Calculated properties

| formula | case | theory | remark | activation barrier [eV] |
|---|---|---|---|---|
| clean GaAs(001)-c(4×4)β, strained by +3.0% in its plane | reaction 2 As (top layer) → As2(g) + a dimer vacancy (desorption of a group V dimer) at the two atoms of one dimer (bare As and bare As), middle dimer in its block, cell area 1.35 nm² | RPBE//r²SCAN+rVV10 | not checked against measurements; for the first to leave a perfect terrace; no saddle was found | 3.40 |